DFT results

ZrPd2Si2 (103) surface in I4/mmm / r2SCAN / E_vac − E_F 4.42 eV
PdSe2I2Br4 in P-1 / HSE06 / calculated band gap 1.89 eV